RPBE-D3//r2SCAN+rVV10 run on AlMe2Cl adsorbed on bare β-Si3N4(10-10), coverage 0.76 per nm², reacted: split into AlCH3 (on N), CH3 (on Si) and Cl (on Si), 1 Al-C and 1 Al-Cl bonds opened (remark: not checked against measurements) finished: reactive adsorption energy (against half a free [AlMe2Cl]2 molecule) = -6.28 eV